Task: estimate the a learned potential, Reuss's bound at 300 K, on a structure that the potential relaxed and DFT didn't result for strontium yttrate (Pnma).
Answer: Reuss-averaged bulk modulus B_R at room temperature (ML potential) 120.4 GPa

Task: estimate the r2SCAN result for Ir2AlGe2 (P-3m1).
Answer: total magnetic moment per atom 0.0 Bohr magnetons per atom

Q: What does an optimally tuned hybrid (PBE-based, with a spin-orbit correction) give for InLuO3 (P6_3cm)?
A: The calculated E_g,dir − E_g,fund (OT hybrid functional) is 0.17 eV.

Task: estimate the r2SCAN result for Ir5Pt (P4/mmm).
Answer: total magnetic moment per atom 0.0 Bohr magnetons per atom

Q: What does the study of adsorption in HSE06+D4 (starting from r²SCAN's structures) give for the MoNTa(001) surface (P4/nmm)?
A: The O* adsorption energy ΔE_ads (hybrid DFT, HSE06+D4) is -0.175 eV.

Q: What does r²SCAN+rVV10 give for Ge2Te2Se (Cmc21)?
A: The elongation of the equilibrium crystal habit is 1.04, the degree of flatness of the equilibrium particle shape is 1.12, the area fraction of the dominant facet family in the Wulff shape is 25 %, the weighted surface energy of the Wulff shape is 0.321 J m⁻², the ΔE_f (5 nm particle) is 0.016 eV atom⁻¹ and the sphericity (Wulff construction) is 0.92.

Task: estimate the r2SCAN result for a neutral S vacancy in Cu2ZnSnS4 (I-4) (S-rich).
Answer: defect formation energy 2.0 eV

Task: estimate the r²SCAN+rVV10 result for the perovskite CaNbO3(121) surface.
Answer: work function Φ 3.0 eV